At the hybrid DFT (HSE06) level, trigonal Ti₃SnO₈ [P3m1, no. 156] (remark: doubtful: it includes the strain energy of another functional's geometry) shows an energy relative to the composition-weighted average of TiO₂ and SnO₂ in their P63/mmc forms of -11.67 meV atom⁻¹.
At the SCAN level, hexagonal TiSnO₄ [P6₃mc, no. 186] (remark: doubtful: it includes the strain energy of another functional's geometry) shows an energy relative to the composition-weighted average of TiO₂ and SnO₂ in their P63/mmc forms of -27.41 meV atom⁻¹.
According to DFT (PBEsol), TiSn3O8 [P3m1] (remark: doubtful: the cell and its end members may not have kept one structure) has an energy relative to the composition-weighted average of TiO₂ and SnO₂ in their P63/mmc forms of -15.65 meV atom⁻¹.